We ran r²SCAN on Sc3Rb2CuO6 in C2/m, no. 12 (remark: doubtful: the cell and its end members may not have kept one structure) and found that its energy of mixing from ScCuO2 and ScRbO2 in the R-3m structure is 142.6 meV/atom. We ran r²SCAN on Sc3RbCu2O6 in C2/m (remark: doubtful: the cell and its end members may not have kept one structure) and found that its energy of mixing from ScCuO2 and ScRbO2 in the R-3m structure is 140.9 meV/atom.